Calculated properties

crystal, symmetry, system, method, remark, result
ordered Mg0.125Zn0.875Se, #216, "Ge-for-Se substitution (GeSe), an ordered alloy, on the 16e site with 4 Zn neighbours at a mean 2.47 Å", HSE06, -, emission width at 300 K (hole capture at charge -1) 0.36 eV
ferroelectric LiTaO3, R3c, Ag on Li's site, DD-RSH-CAM, a charge may not be stable, emission width at 300 K (electron capture at charge +1) 0.77 eV
stibnite antimony(III) sulfide, #62, "Ta-for-Sb substitution (TaSb), on the 4c site with 5 S neighbours at a mean 2.70 Å", DD-RSH-CAM, a lower state may be missing, emission width at 300 K (hole capture at charge +1) 0.32 eV
B3 aluminium phosphide, -, Bi-for-P substitution (BiP), HSE06, -, emission width at 300 K (electron capture at charge +1) 0.35 eV
MgZnSe2, P-4m2, "P on Se's site, an ordered alloy", DD-RSH-CAM, this method missed its lab check on levels, emission width at 300 K (electron capture at charge 0) 0.43 eV
rutile magnesium fluoride, #136, Ag in an interstitial position (Ag(i)), DD-RSH-CAM, a lower state may be missing; the guest may have taken a host atom's site; this method missed its lab check on levels, emission width at 300 K (electron capture at charge +2) 0.94 eV
ordered Sc0.125Al0.875N, #8, "Ce-for-Sc substitution (CeSc), an ordered alloy", DD-RSH-CAM, not checked against measurements, emission width at 300 K (hole capture at charge 0) 0.69 eV
Y3Al5O12 garnet, -, Ag in an interstitial position (Ag(i)), DD-RSH-CAM, a lower state may be missing; this method missed its lab check on levels, emission width at 300 K (electron capture at charge +2) 0.76 eV
zinc-blende ZnS, F-43m, Pt on Zn's site, DD-RSH-CAM, a charge may not be stable, emission width at 300 K (hole capture at charge -1) 0.47 eV
tetragonal barium titanium oxide, #99, Ag in an interstitial position (Ag(i)), DD-RSH-CAM, the perfect host is probably unstable at 0 K; a lower state may be missing; this method missed its lab check on levels, emission width at 300 K (hole capture at charge +1) 0.66 eV
magnesium aluminum oxide spinel, -, Pb-for-Mg substitution (PbMg), HSE06, -, emission width at 300 K (electron capture at charge +1) 0.78 eV
1T-HfS2, P-3m1, "vanadium (V, which isn't a vacancy) on Hf's site", HSE06, this method missed its lab check on levels, emission width at 300 K (electron capture at charge 0) 0.40 eV
ordered GeSe0.25S0.75, #2, "Ta in an interstitial position (Ta(i)), an ordered alloy", DD-RSH-CAM, a lower state may be missing; this method missed its lab check on levels, emission width at 300 K (hole capture at charge +2) 0.28 eV
GaAl7N8, Cm, "Ag on Al's site, an ordered alloy, on the 2a site with 4 N neighbours at a mean 1.90 Å", HSE06, -, emission width at 300 K (electron capture at charge -1) 0.54 eV
C-type Dy₂O₃, -, "Co substitutional on Dy, on the 8a site with 6 O neighbours at a mean 2.28 Å", DD-RSH-CAM, this method missed its lab check on levels, emission width at 300 K (electron capture at charge 0) 0.77 eV
Zn4SeS3, P-43m, "Ti on Zn's site, an ordered alloy", HSE06, this method missed its lab check on levels, emission width at 300 K (hole capture at charge 0) 0.33 eV
ordered Ga0.875Al0.125As, #216, "C-for-Ga substitution (CGa), an ordered alloy, on the 4a site with 4 As neighbours at a mean 2.46 Å", DD-RSH-CAM, this method missed its lab check on levels, emission width at 300 K (hole capture at charge 0) 0.20 eV
Al3N4Y, #8, "Pd-for-Y substitution (PdY), an ordered alloy", HSE06, -, emission width at 300 K (electron capture at charge 0) 0.49 eV
ordered Mg0.5Zn0.5O, #26, "K-for-Mg substitution (KMg), an ordered alloy", HSE06, not checked against measurements, emission width at 300 K (electron capture at charge 0) 0.60 eV
ordered Hf0.5Zr0.5O2, #65, Mn-for-Zr substitution (MnZr), HSE06, this method missed its lab check on levels, emission width at 300 K (hole capture at charge -2) 0.78 eV
ordered Ga0.25Al0.75P, #215, "Pd-for-Al substitution (PdAl), an ordered alloy", HSE06, -, emission width at 300 K (electron capture at charge 0) 0.26 eV
ordered In0.125Al0.875N, #8, "Pt-for-Al substitution (PtAl), an ordered alloy, on the 2a site with 4 N neighbours at a mean 1.91 Å", DD-RSH-CAM, -, emission width at 300 K (hole capture at charge -1) 0.51 eV
ordered In0.5Al0.5P, #115, C-for-Al substitution (CAl), DD-RSH-CAM, a charge may not be stable; this method missed its lab check on levels, emission width at 300 K (hole capture at charge 0) 0.49 eV
Al7BN8, Cm, "Ba on B's site, an ordered alloy", HSE06, not converged with the cell's size; not checked against measurements, emission width at 300 K (electron capture at charge 0) 0.64 eV
rhombohedral LN, #161, Sc-for-Li substitution (ScLi), DD-RSH-CAM, -, emission width at 300 K (hole capture at charge +1) 0.68 eV
In3AlAs4, P-43m, "Sr on Al's site, an ordered alloy", DD-RSH-CAM, this method missed its lab check on levels, emission width at 300 K (electron capture at charge 0) 0.19 eV
Zn2SnO4, P4122, Ni on Sn's site, HSE06, this method missed its lab check on levels, emission width at 300 K (hole capture at charge -1) 0.63 eV